Computed values

Task: estimate the r²SCAN linear response result for Fe2Cu3O6 (Im-3m).
Answer: θ_CW (linear response) -559 K

Task: estimate the r²SCAN linear response result for CrSm2N3 (Immm).
Answer: θ_CW (linear response) 232 K and mean-field Néel temperature T_N from linear-response theory 1325 K

Q: What does r²SCAN linear response give for CuBaCl4 (Cmc2_1)?
A: The θ_CW (linear response) is -183 K.

Task: estimate the r²SCAN linear response result for VMgO2 (Fd-3m).
Answer: θ_CW (linear response) -1513 K

Q: What does r²SCAN linear response give for Al2Cu3Nd4Ca4O16 (Cmcm)?
A: The θ_CW (linear response) is -307 K, the spin-wave speed c from linear-response exchange parameters is 190.3 km s⁻¹ and the mean-field Néel temperature T_N from linear-response theory is 477 K.

Q: What does r²SCAN linear response give for Cu2Sr6LiO9 (Immm)?
A: The θ_CW (linear response) is 185 K.